Computed values

Li2MgTl (Fm-3m) (r2SCAN structure) was studied in LAK + Boltzmann transport with a constant relaxation time (remark: the same calculation in r2SCAN missed its lab check on Hall coefficients for a constant mean free path), where its ordinary weak-field Hall coefficient at 295 K (negative if electron-like) equals 0.717 ×10⁻¹⁰ m³/C.
The reaction Zr* + 4 F* + 3 HNMe2(g) → Zr vacancy + ZrF(NMe2)3(g) + 3 HF(g) at a top Zr atom (originally bonded to already come out onto the surface, 6.4 Å from its site, and has 6 F) on ZrO2(-111) (monoclinic, fluorinated surface, 18.0 F/nm²) (on a reconstructed surface, cell area 1.33 nm²) was studied in ωB97M-V//r2SCAN+rVV10 (remark: r2SCAN+rVV10 missed its lab check on which materials etch; the surface has many rebuilt forms, and lower ones may exist; the surface is metastable, as it has a lower form), where its overall reaction energy per atom removed equals 6.11 eV.
boron at the coincidence-lattice interface between the (001) faces of Mo and TiN (interfacial solute density of one atom per 0.79 nm², 8:9 surface cells in coincidence at 45°, TiN side strained by -0.7% and -0.7%) was studied in r²SCAN (remark: this method missed its lab check; an idealized interface, with no sites tried inside the TiN), where its Rice-Wang change in the work of separation per solute atom (negative if embrittling) (solute on the TiN fracture surface) equals 2.81 eV and its change in the work of separation per area (solute on the TiN fracture surface) equals 0.57 J/m².
the gas-phase reaction Al(tBu)3 → Al(tBu)2 + tBu was studied in a collision-limit estimate on PBE0-D3(BJ) (remark: not checked against measurements), where its log10 of an upper bound on the high-pressure rate constant in s⁻¹ (200 °C) equals -6.9, its log10 of an upper bound on the high-pressure rate constant in s⁻¹ (300 °C) equals -2.0 and its log10 of an upper bound on the high-pressure rate constant in s⁻¹ (400 °C) equals 1.4.
the Y + Ag system (two neutral atoms in free space) (lowest-lying state found, measured from the free-atom dissociation limit) was studied in scalar-relativistic r2SCAN (remark: not checked against measurements), where its interaction energy (0.7 Å apart) equals 911.5 eV, its interaction energy (0.8 Å apart) equals 545.6 eV, its interaction energy (0.9 Å apart) equals 327.0 eV, its interaction energy (1 Å apart) equals 200.7 eV, its interaction energy (1.1 Å apart) equals 126.4 eV and its interaction energy (1.2 Å apart) equals 81.18 eV.
Within r2SCAN+rVV10//rev-vdW-DF2, Nb4N5 (I4/m) (remark: not checked against measurements) is found to have a harmonic enthalpy of formation at 298 K (from solid Nb and N2 gas at 1 bar) of -1.298 eV/atom.
Within ωB97X-D3(BJ), gaseous SiCl3(NHtBu)⁺ (doublet, cation of: (tert-butylamino)trichlorosilane) is found to have a zero-point energy of 3.937 eV.
S diffusing along the Σ11 (113)[1-10] STGB of fcc Cu was studied in RPBE (remark: the same calculation in r2SCAN missed its lab check), where its migration barrier of the pair of substitutional S and a vacancy on Cu sites (along [1-10]) equals 0.69 eV, its migration barrier of the pair of substitutional S and a vacancy on Cu sites (along [33-2]) equals 0.89 eV, its migration barrier of the S interstitial or interstitialcy (along [1-10]) equals 0.96 eV and its migration barrier of the S interstitial or interstitialcy (along [33-2]) equals 1.27 eV.
Al2O3 (R-3c) (corundum-type structure, in tension along [10-10], other stresses relaxed) was studied in r²SCAN, where its strain energy (at 1% tensile strain) equals 1.1 meV/atom, its strain energy (at 2.5% tensile strain) equals 6.8 meV/atom, its strain energy (at 5% tensile strain) equals 25.7 meV/atom, its strain energy (at 7.5% tensile strain) equals 54.2 meV/atom, its strain energy (at 8.8% tensile strain) equals 71.2 meV/atom and its strain energy (at 10% tensile strain) equals 89.4 meV/atom.
Within r²SCAN, wurtzite Zn0.67Mg0.33O in which Na replaces 4.17% of the cations and 2.08% of the O sites are left vacant for charge compensation (relaxed lattice parameters and positions (zero stress), one Zn30Mg16Na2O47 SQS, no configurational averaging) (remark: not checked against measurements) is found to have an electromechanical coupling kt² of 14.5 %.
Within PBEsol + Landauer transport, the Σ19 (331)[1-10] symmetric tilt grain boundary in bcc Ta (remark: the same calculation in r2SCAN missed its lab check; may depend on the cell's size) is found to have a specific resistance of 0.756 fΩ m², a mean electron reflection probability of 57.1 % and a Landauer conductance per area of 0.7549 ×10¹⁵ S/m².
Within HSE06-D3(BJ)//r2SCAN+rVV10, the reaction [C4H9O3P]H* + MoOCl4 → [C4H9O3P]MoOCl3* + HCl at a full inhibitor layer of butylphosphonic acid (bound by BuPO3H2 + OH* → PC4H10O3* + H2O; 3.4 per nm²), less one molecule per cell, on amorphous SiO2 with 4.1 OH per nm² (1.45 nm² cell) (remark: not checked against measurements; a chelated product may be lower; one patch of a glass that a learned potential made; the slab has a lower form) is found to have a reaction energy (from the separated reactants to the separated products) of 0.72 eV.
The etch step (*N)2(*NH)GeF + HF(g) + H2O(g) → (*N)2GeF2···*NH2 + H2O(g) (HF adding across the Ge-N back bond (to *NH), with H2O as the proton's relay; Ge in place of the reacting Si atom) on NH2/NH-terminated β-Si3N4(0001) (6.0 NH2/nm², 6.0 NH/nm²) (lateral cell size: 1.50 nm²) was studied in HSE06-D3(BJ)//r2SCAN+rVV10 with a CCSD(T) cluster correction (remark: r2SCAN+rVV10 missed its lab check on barriers), where its activation barrier (from the adsorbed state) equals 1.38 eV, its transition-state energy (relative to the separated reactants) equals 0.29 eV, its reverse barrier (from the adsorbed products) equals 0.74 eV and its overall barrier (largest rise from any state to a later one, desorption included) equals 1.38 eV.
Within ωB97M-V/SMD//B3LYP-D4, the reaction H3PO4 + Mo(O)2(OH)(OMo(O)2(OH)) → P(O)(OH)2(OMo(O)2(OH)) + Mo(O)2(OH)2 in water (undissociated species, c = 1 mol/L, pure H2O as implicit solvent only) (remark: checked against only a few measurements) is found to have a Gibbs energy of reaction at 25 °C of 11.1 kJ/mol and an electronic energy of reaction of 11.8 kJ/mol.
Within transition-state theory on rev-vdW-DF2//r2SCAN+rVV10, the reaction N-AlMe(OiPr)* + NH3 → N-Al(NH2)(OiPr)* + CH4 (co-reactant's ligand exchange; following N-H* + AlMe2(OiPr) → N-AlMe(OiPr)* + CH4; the grafted Al is bonded to one N and one NH2 of the surface) on AlN(10-10) with Al-NH2 and N-H surface groups, one on each top Al and N atom (0.93 nm² simulation cell) (remark: r2SCAN+rVV10 missed its lab check on barriers; a lower path may exist) is found to have a log10 of the rate of crossing the barrier in s⁻¹ (from the gas at 1 Torr, per free site, 100 °C) of -19.4, a log10 of the rate of crossing the barrier in s⁻¹ (from the gas at 1 Torr, per free site, 200 °C) of -14.6, a log10 of the rate of crossing the barrier in s⁻¹ (from the gas at 1 Torr, per free site, 300 °C) of -11.4, a log10 of the rate of crossing the barrier in s⁻¹ (from the gas at 1 Torr, per free site, 400 °C) of -9.1, a log10 of the rate constant of crossing the barrier in s⁻¹ (from the adsorbed state, 100 °C) of -13.9 and a log10 of the rate constant of crossing the barrier in s⁻¹ (from the adsorbed state, 200 °C) of -8.1.
An O atom (bonded to 4 In; 2.50 Å from the defect) at interstitial H (charge -1; as H on metal; nearest metals In at 2.0 Å, In at 2.1 Å, In at 2.3 Å, Zn at 2.8 Å and Ga at 3.4 Å) in amorphous In-Ga-Zn oxide (In:Ga:Zn = 5:1:3) was studied in HSE06 on r2SCAN geometries (remark: such values missed their lab check; a learned potential made the glass; usually not the lowest form at this charge), where its quadrupole coupling C_Q of ¹⁷O equals -2.42 MHz.